Calculated properties

G0W0@ωB97X-D3(BJ)//ωB97X-D3(BJ) run on gaseous IrCl3(NH2), name: amidotrichloroiridium (remark: not checked against measurements) finished: binding energy of occupied level 13 (counted from the highest, with levels of like energy grouped) = 13.5 eV, binding energy of occupied level 14 (counted from the highest, with levels of like energy grouped) = 13.6 eV, binding energy of occupied level 15 (counted from the highest, with levels of like energy grouped) = 14.2 eV, binding energy of occupied level 16 (counted from the highest, with levels of like energy grouped) = 14.7 eV, binding energy of occupied level 17 (counted from the highest, with levels of like energy grouped) = 17.1 eV, binding energy of occupied level 18 (counted from the highest, with levels of like energy grouped) = 18.7 eV
G0W0@ωB97X-D3(BJ)//ωB97X-D3(BJ) run on gaseous As(NH2)2, name: diamidoarsenic (remark: not checked against measurements) finished: binding energy of occupied level 13 (counted from the highest, with levels of like energy grouped) = 27.2 eV
G0W0@ωB97X-D3(BJ)//ωB97X-D3(BJ) run on gaseous Zn(nPr), name: propylzinc (remark: not checked against measurements) finished: binding energy of occupied level 13 (counted from the highest, with levels of like energy grouped) = 19.3 eV, binding energy of occupied level 14 (counted from the highest, with levels of like energy grouped) = 21.8 eV, binding energy of occupied level 15 (counted from the highest, with levels of like energy grouped) = 24.7 eV
G0W0@ωB97X-D3(BJ)//ωB97X-D3(BJ) run on gaseous Se(NEt2)(OH), name: (diethylamido)(hydroxo)selenium finished: binding energy of occupied level 13 (counted from the highest, with levels of like energy grouped) = 16.7 eV, binding energy of occupied level 14 (counted from the highest, with levels of like energy grouped) = 18.9 eV
G0W0@ωB97X-D3(BJ)//ωB97X-D3(BJ) run on gaseous La(CF3)2, name: bis(trifluoromethyl)lanthanum (remark: not checked against measurements) finished: binding energy of occupied level 13 (counted from the highest, with levels of like energy grouped) = 26.3 eV, binding energy of occupied level 14 (counted from the highest, with levels of like energy grouped) = 26.6 eV, binding energy of occupied level 15 (counted from the highest, with levels of like energy grouped) = 36.0 eV, binding energy of occupied level 16 (counted from the highest, with levels of like energy grouped) = 37.8 eV, binding energy of occupied level 17 (counted from the highest, with levels of like energy grouped) = 39.9 eV
G0W0@ωB97X-D3(BJ)//ωB97X-D3(BJ) run on gaseous BMe2(NiPr2), name: (diisopropylamino)dimethylborane finished: binding energy of occupied level 13 (counted from the highest, with levels of like energy grouped) = 14.3 eV, binding energy of occupied level 14 (counted from the highest, with levels of like energy grouped) = 15.0 eV, binding energy of occupied level 15 (counted from the highest, with levels of like energy grouped) = 16.0 eV, binding energy of occupied level 16 (counted from the highest, with levels of like energy grouped) = 16.7 eV, binding energy of occupied level 17 (counted from the highest, with levels of like energy grouped) = 18.8 eV, binding energy of occupied level 18 (counted from the highest, with levels of like energy grouped) = 19.8 eV
G0W0@ωB97X-D3(BJ)//ωB97X-D3(BJ) run on gaseous SiH2(nPr), name: dihydrido(propyl)silicon (remark: not checked against measurements) finished: binding energy of occupied level 13 (counted from the highest, with levels of like energy grouped) = 17.3 eV, binding energy of occupied level 14 (counted from the highest, with levels of like energy grouped) = 19.8 eV, binding energy of occupied level 15 (counted from the highest, with levels of like energy grouped) = 22.3 eV, binding energy of occupied level 16 (counted from the highest, with levels of like energy grouped) = 25.0 eV
G0W0@ωB97X-D3(BJ)//ωB97X-D3(BJ) run on gaseous P(NH2)(NHtBu)2, name: aminobis(tert-butylamino)phosphine finished: binding energy of occupied level 13 (counted from the highest, with levels of like energy grouped) = 15.0 eV, binding energy of occupied level 14 (counted from the highest, with levels of like energy grouped) = 15.3 eV, binding energy of occupied level 15 (counted from the highest, with levels of like energy grouped) = 15.5 eV, binding energy of occupied level 16 (counted from the highest, with levels of like energy grouped) = 16.1 eV, binding energy of occupied level 17 (counted from the highest, with levels of like energy grouped) = 16.5 eV, binding energy of occupied level 18 (counted from the highest, with levels of like energy grouped) = 17.9 eV
G0W0@ωB97X-D3(BJ)//ωB97X-D3(BJ) run on gaseous ZrCl3(NEtMe), name: trichloro(ethylmethylamido)zirconium (remark: not checked against measurements) finished: binding energy of occupied level 13 (counted from the highest, with levels of like energy grouped) = 15.6 eV, binding energy of occupied level 14 (counted from the highest, with levels of like energy grouped) = 16.5 eV, binding energy of occupied level 15 (counted from the highest, with levels of like energy grouped) = 16.9 eV, binding energy of occupied level 16 (counted from the highest, with levels of like energy grouped) = 20.0 eV, binding energy of occupied level 17 (counted from the highest, with levels of like energy grouped) = 22.4 eV, binding energy of occupied level 18 (counted from the highest, with levels of like energy grouped) = 24.2 eV
G0W0@ωB97X-D3(BJ)//ωB97X-D3(BJ) run on gaseous MoOCl(NMe2), name: chloro(dimethylamido)oxomolybdenum (remark: not checked against measurements; a ground state's spin is unsure) finished: binding energy of occupied level 13 (counted from the highest, with levels of like energy grouped) = 13.6 eV, binding energy of occupied level 14 (counted from the highest, with levels of like energy grouped) = 13.8 eV, binding energy of occupied level 15 (counted from the highest, with levels of like energy grouped) = 13.8 eV, binding energy of occupied level 16 (counted from the highest, with levels of like energy grouped) = 13.9 eV, binding energy of occupied level 17 (counted from the highest, with levels of like energy grouped) = 14.7 eV, binding energy of occupied level 18 (counted from the highest, with levels of like energy grouped) = 16.0 eV
G0W0@ωB97X-D3(BJ)//ωB97X-D3(BJ) run on gaseous SiHFBr, name: bromofluorosilyl radical (remark: not checked against measurements) finished: binding energy of occupied level 13 (counted from the highest, with levels of like energy grouped) = 37.6 eV